Computed values

HSE12 gives Ti4RhAu3 (space group I4/mmm) (remark: without LO-TO splitting) a maximum zone-center phonon frequency (no LO-TO splitting) of 287 cm⁻¹.
PBEsol gives Ca2NiPdIn4 (space group Amm2, no. 38) (remark: without LO-TO splitting) a maximum zone-center phonon frequency (no LO-TO splitting) of 195 cm⁻¹.